Calculated properties

[r²SCAN] ilmenite LiNbO3(0001) surface, 9.5-Å-thick slab: surface energy γ = 0.33 J/m2
[r²SCAN] PtPdGeSi(010) surface in Pmc2_1, orthorhombic, 18.5-Å-thick slab (remark: doubtful: it includes the strain energy of another functional's geometry): surface energy γ = 1.85 J/m2
[PET-OMat-S (machine-learned potential)] CoNiGeSi in Pmn21, (010) surface, 10.6 Å film: surface energy γ = 1.85 J/m2
[MACE-MPA-0 (machine-learned potential)] AlInN2 in P4/mmm, (110) surface, 8.8 Å film: surface energy γ = 0.47 J/m2
[PET-OMAD-S (machine-learned potential)] GaAl2NAs2(100) surface in Imm2, orthorhombic, 3.8-Å-thick slab: surface energy γ = 0.53 J/m2
[PET-OMat-S (machine-learned potential)] HfNb2CN2(001) surface in Immm, orthorhombic, 14.1-Å-thick slab: surface energy γ = 1.80 J/m2
[GGA-PBEsol] Ge2SiN4 in P21/m, (010) surface, 7.6 Å film (remark: doubtful: it includes the strain energy of another functional's geometry): surface energy γ = 2.32 J/m2
[GGA-PBEsol] WP(11-20) surface in P-6m2, hexagonal, 8.0-Å-thick slab: surface energy γ = 2.69 J/m2